## amorphous In-Zn oxide (In:Zn = 1:3), O atom (neighbours In at 2.11 Å (which has 5 O), In at 2.12 Å (6 O), In at 2.13 Å (3 O); 2.67 Å from the defect) at an O vacancy holding one H (charge -1; as H on metal; the missing O was bonded to 2 In and 2 Zn; nearest metals Zn at 2.1 Å, In at 2.2 Å, In at 2.3 Å, Zn at 2.8 Å and Zn at 3.0 Å)
DFT-r2SCAN results
remark: not checked against measurements; a learned potential made the glass; it may ionize in a larger cell; metals trap two of the electrons, and in HSE06 such forms are almost never as stable as charge +1; without the cell's charged background, about 0.2 eV higher per unit of positive charge; with the core hole its sign may differ
O 1s binding energy shift without final-state effects, relative to the O average in the defect-free film: -0.14 eV
O 1s binding energy shift without final-state effects, relative to the same atom in the absence of the defect: -0.49 eV

## low-density amorphous structure of InGaZnO4 at 5.53 grams per cubic centimetre, O atom (bonded to 4 In; 3.35 Å from the defect) at an O vacancy with one H 2.7 Å away (charge -1; as H on metal; the missing O was bonded to 2 In and 1 Zn; the metals nearest to the vacant site are Zn at 1.7 Å, In at 1.7 Å, In at 2.3 Å, Zn at 3.2 Å and In at 3.3 Å)
DFT-r2SCAN results
remark: not checked against measurements; a learned potential made the glass; metals trap two of the electrons, and in HSE06 such forms are almost never as stable as charge +1; without the cell's charged background, about 0.2 eV higher per unit of positive charge; with the core hole its sign may differ
O 1s binding energy shift without final-state effects, relative to the O average in the defect-free film: -0.56 eV
O 1s binding energy shift without final-state effects, relative to the same atom in the absence of the defect: -0.20 eV

## a-InZnO (In:Zn = 1:1), O atom (bonded to 4 In; 3.13 Å from the defect) at an O vacancy (charge 0; the missing O was bonded to 3 In; nearest metals In at 2.0 Å, In at 2.3 Å, In at 2.6 Å, Zn at 3.2 Å and Zn at 3.3 Å)
DFT-r2SCAN results
remark: not checked against measurements; a learned potential made the glass; it may ionize in a larger cell; with the core hole its sign may differ
O 1s binding energy shift without final-state effects, relative to the O average in the defect-free film: -0.06 eV
O 1s binding energy shift without final-state effects, relative to the same atom in the absence of the defect: 0.09 eV

## a-GaZnO (Ga:Zn = 1:5), O atom (bonded to 1 Ga and 3 Zn; 2.86 Å from the defect) at an O vacancy holding one H (charge +1; as H on metal; the missing O was bonded to 4 Zn; nearest metals Zn at 1.8 Å, Zn at 1.9 Å, Zn at 2.6 Å, Zn at 2.7 Å and Zn at 3.1 Å)
DFT-r2SCAN results
remark: not checked against measurements; a learned potential made the glass; without the cell's charged background, about 0.2 eV higher per unit of positive charge; with the core hole its sign may differ
O 1s binding energy shift without final-state effects, relative to the O average in the defect-free film: 0.18 eV
O 1s binding energy shift without final-state effects, relative to the same atom in the absence of the defect: 0.16 eV

## amorphous In-Ga-Zn-O (In:Ga:Zn = 1:1:2), O atom (bonded to 1 In and 2 Ga; 3.09 Å from the defect) at an O vacancy holding one H (charge -1; as H on metal; the missing O was bonded to 2 Ga and 1 Zn; nearest metals Ga at 1.5 Å, Ga at 1.7 Å, Zn at 2.1 Å, Zn at 3.2 Å and Zn at 3.4 Å)
DFT-r2SCAN results
remark: not checked against measurements; a learned potential made the glass; metals trap two of the electrons, and in HSE06 such forms are almost never as stable as charge +1; without the cell's charged background, about 0.2 eV higher per unit of positive charge; with the core hole its sign may differ
O 1s binding energy shift without final-state effects, relative to the O average in the defect-free film: 0.24 eV
O 1s binding energy shift without final-state effects, relative to the same atom in the absence of the defect: -0.23 eV

## amorphous Ga-Zn oxide (Ga:Zn = 1:1), O atom (bonded to 1 Ga and 3 Zn; 3.93 Å from the defect) at an O vacancy holding two H (charge +2; as one H on metal and a hydroxyl; the missing O was bonded to 2 Ga and 1 Zn; nearest metals Ga at 1.8 Å, Zn at 2.2 Å, Ga at 2.9 Å, Zn at 3.1 Å and Ga at 3.2 Å)
DFT-r2SCAN results
remark: not checked against measurements; a learned potential made the glass; without the cell's charged background, about 0.2 eV higher per unit of positive charge; with the core hole its sign may differ
O 1s binding energy shift without final-state effects, relative to the O average in the defect-free film: 0.20 eV
O 1s binding energy shift without final-state effects, relative to the same atom in the absence of the defect: 0.04 eV

## a-InGaO (In:Ga = 1:1), O atom (bonded to 3 Ga; 3.08 Å from the defect) at an O vacancy holding one H (charge -1; as H on metal; the missing O was bonded to 3 In and 1 Ga; nearest metals Ga at 1.5 Å, In at 2.4 Å, In at 2.4 Å, In at 2.5 Å and Ga at 3.6 Å)
DFT-r2SCAN results
remark: not checked against measurements; a learned potential made the glass; it may ionize in a larger cell; metals trap two of the electrons, and in HSE06 such forms are almost never as stable as charge +1; without the cell's charged background, about 0.2 eV higher per unit of positive charge; with the core hole its sign may differ
O 1s binding energy shift without final-state effects, relative to the O average in the defect-free film: 0.78 eV
O 1s binding energy shift without final-state effects, relative to the same atom in the absence of the defect: -0.31 eV

## a-InZnO (In:Zn = 1:2), O atom (bonded to 1 In and 3 Zn; 3.86 Å from the defect) at an O vacancy holding two H (charge +2; as one H on metal and a hydroxyl; the missing O was bonded to 1 In and 3 Zn; nearest metals Zn at 1.7 Å, In at 1.9 Å, Zn at 2.2 Å, Zn at 2.7 Å and In at 3.3 Å)
DFT-r2SCAN results
remark: not checked against measurements; a learned potential made the glass; without the cell's charged background, about 0.2 eV higher per unit of positive charge; with the core hole its sign may differ
O 1s binding energy shift without final-state effects, relative to the O average in the defect-free film: -0.07 eV
O 1s binding energy shift without final-state effects, relative to the same atom in the absence of the defect: 0.09 eV

## amorphous In-Ga-Zn oxide (In:Ga:Zn = 2:1:3), O atom (bonded to 1 In, 1 Ga and 1 Zn; 3.94 Å from the defect) at an O vacancy holding two H (charge 0; as two H on metals; the missing O was bonded to 2 In and 2 Zn; nearest metals In at 2.2 Å, In at 2.2 Å, Zn at 2.4 Å, Zn at 3.1 Å and Zn at 3.1 Å)
DFT-r2SCAN results
remark: not checked against measurements; a learned potential made the glass; with the core hole its sign may differ
O 1s binding energy shift without final-state effects, relative to the O average in the defect-free film: 0.02 eV
O 1s binding energy shift without final-state effects, relative to the same atom in the absence of the defect: -0.04 eV

## a-InGaO (In:Ga = 2:1), O atom (bonded to 1 In and 2 Ga; 3.32 Å from the defect) at interstitial H (charge -1; as a hydroxyl; nearest metals In at 2.4 Å, In at 2.5 Å, In at 2.5 Å, In at 2.9 Å and Ga at 3.2 Å)
DFT-r2SCAN results
remark: not checked against measurements; a learned potential made the glass; it may ionize in a larger cell; metals trap two of the electrons, and in HSE06 such forms are almost never as stable as charge +1; includes a lasting rearrangement of the glass; without the cell's charged background, about 0.2 eV higher per unit of positive charge; with the core hole its sign may differ
O 1s binding energy shift without final-state effects, relative to the O average in the defect-free film: 0.12 eV
O 1s binding energy shift without final-state effects, relative to the same atom in the absence of the defect: -0.24 eV

## amorphous In-Ga-Zn-O (In:Ga:Zn = 1:3:6), O atom (bonded to 1 Ga and 3 Zn; 3.09 Å from the defect) (the lower in shift of 2 such) at an O vacancy (charge 0; the missing O was bonded to 1 Ga and 3 Zn; nearest metals Zn at 1.4 Å, Ga at 1.6 Å, Zn at 2.4 Å, Zn at 2.6 Å and Zn at 3.3 Å)
DFT-r2SCAN results
remark: not checked against measurements; a learned potential made the glass; includes a lasting rearrangement of the glass; with the core hole its sign may differ
O 1s binding energy shift without final-state effects, relative to the O average in the defect-free film: -0.26 eV
O 1s binding energy shift without final-state effects, relative to the same atom in the absence of the defect: -0.33 eV

## amorphous Ga-Zn oxide (Ga:Zn = 1:2), O atom (bonded to 4 Zn; 3.16 Å from the defect) at an O vacancy holding two H (charge +2; as one H on metal and a hydroxyl; the missing O was bonded to 4 Zn; nearest metals Zn at 1.8 Å, Zn at 1.9 Å, Zn at 2.1 Å, Zn at 2.4 Å and Zn at 3.4 Å)
DFT-r2SCAN results
remark: not checked against measurements; a learned potential made the glass; without the cell's charged background, about 0.2 eV higher per unit of positive charge; with the core hole its sign may differ
O 1s binding energy shift without final-state effects, relative to the O average in the defect-free film: 0.74 eV
O 1s binding energy shift without final-state effects, relative to the same atom in the absence of the defect: -0.07 eV